1. gallium(III) arsenate (Cmmm, no. 65): HSE06 calculated least direct gap 2.82 eV, calculated band gap with spin-orbit coupling 2.82 eV
2. CsMoOBr3F2 (P-1), (10-1) surface: r2SCAN+rVV10 surface energy 0.13 J/m²
3. ordered WGe0.25Si1.75 (P4/mmm, no. 123): r2SCAN formation energy 0.01 eV per atom
4. RhZrY (Pnma, no. 62), spin-orbit: if heavy: phonons alone in r2SCAN, at 300 K phonon-limited resistivity at 300 K in r2SCAN, with any correction for spin-orbit coupling 87.25 μΩ cm, mean free path of electrons at 300 K in r2SCAN, with any correction for spin-orbit coupling 2.6 nm
5. ordered Hf0.5Zr0.5Al3 (I4/mmm, no. 139), (114) surface: r2SCAN surface energy 1.75 J/m²
6. AlSiCN (P3m1, no. 156), temperature: 300, grain: 2: r2SCAN+rVV10 lattice thermal conductivity along c at 300 K by the Boltzmann equation in r2SCAN 231.67 W/(m K)
7. GaBi2AsTe6 (R3, no. 146): r2SCAN+rVV10 volume 33.8 Å³ per atom
8. K2FeV2O7 (P-421m): r2SCAN+U largest atomic moment 3.33 μB, magnetisation 0.00 T, lead of parallel spins over the best other order -2 meV per magnetic atom
9. V5MoSi2 (P-4m2): r2SCAN calculated band gap 0.00 eV
10. BaPt3Zn2 (Cmcm): optB86b-vdW density 11.83 g/cm³, energy above competing phases 157 meV/atom, states at Fermi level 0.41 per eV per atom
11. GaInAc (P63mc, no. 186), (10-12) surface: r2SCAN+rVV10 surface energy 0.95 J/m²
12. WPd4 (I4/m): r2SCAN phonon-limited resistivity at 300 K along the best direction 22.16 μΩ cm, ratio of the highest to the lowest resistivity by direction 1.29, phonon-limited resistivity at 77 K by Ziman's formula in r2SCAN 4.27 μΩ cm, rise of the phonon-limited resistivity with temperature at 300 K in r2SCAN 0.358 % per K, Drude lifetime of the electrons at 300 K in r2SCAN 12.2 fs, plasma energy in r2SCAN 3.93 eV